DFT results

crystal; symmetry; case; functional; average Pb–S nearest-neighbor distance [Å]; average Sn–S nearest-neighbor distance [Å]
Sn0.255Pb0.745S; #225; random solid solution; r2SCAN+rVV10; 2.97; 2.93